* MnP2V (space group P-3m1, no. 164): r2SCAN meta-GGA density of states N(E) averaged over approximately EF ± 0.2 eV 0.513 states/eV per atom, mean carrier speed at the Fermi energy 3.049 10⁵ m/s, spin polarization ratio near the Fermi energy -22.97 %, largest on-site spin moment 2.590 μB
* CaY2CrO6 (space group R-3): MACE-MPA-0 (machine-learned potential) cell volume per atom 13 Å³/atom
* AgBaF3 (space group Pm-3m, no. 221): DFT (PBE) mass per unit volume 5.250 g/cm³, mean NN distance 2.475 Å, a 4.572 Å, mean bond length between the Ag site and its 6 nearest neighbours 2.286 Å
* rock-salt BaS (space group Fm-3m, no. 225), +1% (001) biaxial strain: DFT (PBE) hole effective mass (harmonic mean over directions) 0.593 m_0
* MoN2W (space group P3m1, no. 156), -0.75% (11-20) biaxial strain: DFT (PBE) density of states N(E) averaged over approximately EF ± 0.2 eV 0.673 states/eV per atom, elastic strain energy 1.986 meV per atom, average in-plane normal stress (+ tensile, − compressive) -3.467 GPa
* cubic PSn, uniaxial strain ε = +1.5% along [001]: PBE+D3(BJ) density of states N(E) averaged over approximately EF ± 0.2 eV 0.319 states/eV per atom, mean carrier speed at the Fermi energy 13.85 10⁵ m/s, elastic strain energy 2.428 meV per atom, σ_uniaxial (tensile > 0) 2.353 GPa
* Ag6GaSb (space group Pmm2, no. 25): SevenNet-l3i5 (machine-learned potential) polycrystalline shear modulus in the Voigt-Reuss-Hill approximation 9.86 GPa, Hill-averaged Young's modulus 28.41 GPa, νH 0.441, aggregate compressional wave velocity VP 3.182 km s⁻¹, polycrystalline transverse sound velocity 1.034 km s⁻¹, Debye characteristic temperature from elastic data 131.6 K
* OTaTe (space group Cmmm, no. 65), using the TaOSe cell parameters: r2SCAN meta-GGA density of states N(E) averaged over approximately EF ± 0.2 eV 0.445 states/eV per atom